DFT results

When the reaction O-H* + BCl3 → O-BCl2* + HCl on amorphous Si2N2O (1.7 NH2/nm², 3.4 OH/nm², 3.4 NH/nm²) (1.18 nm² cell) is calculated with r²SCAN+rVV10 (remark: one patch of a glass that a learned potential made; the slab has a lower form), the B-O distance at the transition state (a bond that the reaction forms) is 1.35 Å, the O-H distance at the transition state (a bond that the reaction breaks) is 3.07 Å, the B-Cl distance at the transition state (a bond that the reaction breaks) is 2.61 Å, the lower bound on the transition state's imaginary frequency is 113 cm-1 and the zero-point correction to the transition-state energy (relative to the separated reactants) is 0.04 eV.
We ran r²SCAN+rVV10 on the etch step (*Si)3Si(CH3) + H2O(g) + H2O(g) → (*Si)2Si(CH3)(OH) + *SiH + H2O(g) (H2O breaking the Si-Si back bond, with a second H2O as the proton's relay) on CH3-terminated Si(111) (one CH3 per top-layer Si) (1.15 nm² cell) (remark: this method missed its lab check on barriers; a higher saddle may lie on the way; the saddle covers only a later part of the step) and found that its activation barrier (from the adsorbed state) is 3.47 eV and its transition-state energy (relative to the separated reactants) is 2.96 eV.
When gaseous Hf(OiPr)3 (name: triisopropoxohafnium) is calculated with PBE0-D3(BJ)//ωB97X-D3(BJ) (remark: not checked against measurements), the vertical ionization energy is 6.05 eV, the adiabatic ionization energy is 5.67 eV, the vertical electron affinity is 0.22 eV, the adiabatic electron affinity is 0.27 eV and the anion vertical detachment energy is 0.33 eV.
We ran transition-state theory on r²SCAN+rVV10 on the reaction O-[C3H9Si]* + HfCl4 → O-HfCl3* + [C3H9Si]Cl at a full inhibitor layer of (dimethylamino)trimethylsilane (bound by SiMe3(NMe2) + H* → SiC3H9* + C2H7N; 2.8 per nm²) on Cu2O(100) surface bearing 5.6 bridging OH groups per nm², representing the native oxide of copper (1.43 nm² cell, gas at 10 Pa) (remark: not checked against measurements; other bonds change too; with estimated vibrations) and found that its log10 of the net rate per site in s⁻¹, ignoring competing reactions (150 °C) is -22.7, its log10 of the net rate per site in s⁻¹, ignoring competing reactions (250 °C) is -18.6 and its log10 of the net rate per site in s⁻¹, ignoring competing reactions (350 °C) is -15.9.
When Co substituting for Al at the (101)[010] symmetric tilt grain boundary in θ-CuAl2 (one solute atom per 0.92 nm²) is calculated with PBEsol (remark: not checked against measurements; a lower structure of the clean boundary exists), the Rice-Wang change in the work of separation per solute atom (negative if embrittling) (solute at its most stable site on either fracture surface) is 0.80 eV.
We ran rev-vdW-DF2 on CCCCC on Co/Si-terminated CoSi(100) (remark: this method missed its lab check) and found that its formation energy (against CH4(g) and H2(g)) is 9.80 eV.
We ran scalar-relativistic LDA on the Ag–Ag pair (neutral atoms, isolated) (lowest electronic state found, classical scattering by the repulsive part of the potential, by centre-of-mass energy) (remark: not checked against measurements) and found that its momentum-transfer cross section (at 100 eV) is 5.19 Å², its momentum-transfer cross section (at 300 eV) is 3.35 Å², its momentum-transfer cross section (at 1000 eV) is 1.87 Å² and its momentum-transfer cross section (at 3000 eV) is 1.04 Å².
When a single Co atom adsorbed on Cu(111) at a biaxial strain of −1.5% is calculated with r²SCAN+rVV10, the distance to the nearest Cu atom (at its lowest site) is 2.37 Å, the height above the clean surface's outermost atom (at its lowest site) is 1.84 Å, the Bader charge (at its lowest site) is 0.23 e, the magnitude of its Hirshfeld spin moment (at its lowest site) is 2.10 μB and the energy in the hcp hollow less that in the fcc hollow is 0.014 eV.